Calculated properties

Within BLYP, the Ni-Ag-In compound NiAgIn4 (P4/mmm) (at 3 GPa) is found to have a mean density of states in a window of roughly ±0.2 eV centred on EF of 0.432 states/eV per atom. Within PBEsol+SOC, the Ni-Cu compound NiCu (I4_1/amd) (on the lattice of AuCu) is found to have a net spin moment of 0.20 μB/atom. AlBP2 (R3m) (at 8 GPa) was studied in hybrid DFT (HSE06), where its calculated band gap Eg equals 1.05 eV. MgZnSe2 (magnesium zinc selenide) (P-4m2) was studied in hybrid DFT (HSE06), where its calculated band gap Eg equals 2.88 eV.